[PBE0-D3(BJ)] gaseous Zn(acac)2(NCMe), NCMe: acetonitrile, acac: acetylacetonato: shortest Zn-O distance (centre to ligand) = 1.932 Å, longest Zn-O distance (centre to ligand) = 1.950 Å, Zn-N distance (centre to ligand) = 4.992 Å, intrinsic atomic orbital charge on the central Zn = 1.53 e, Bader charge on the central Zn = 1.38 e
[ωB97X-D3(BJ)] gaseous Zn(OEt)2⁺, doublet, cation of: diethoxozinc: shortest Zn-O distance (center to ligand) = 1.744 Å, longest Zn-O distance (center to ligand) = 1.893 Å, O-Zn-O angle = 172 degrees
[ωB97X-D3(BJ)] gaseous Zn(OMe)2⁻, doublet, anion of: dimethoxozinc: shortest Zn-O distance (center to ligand) = 1.903 Å, longest Zn-O distance (center to ligand) = 1.913 Å, O-Zn-O angle = 114 degrees
[PBE0-D3(BJ)] gaseous Zn(acac)2(thf), acac: acetylacetonato, thf: tetrahydrofuran: shortest Zn-O distance (centre to ligand) = 1.939 Å, longest Zn-O distance (centre to ligand) = 2.353 Å, intrinsic atomic orbital charge on the central Zn = 1.53 e, Bader charge on the central Zn = 1.42 e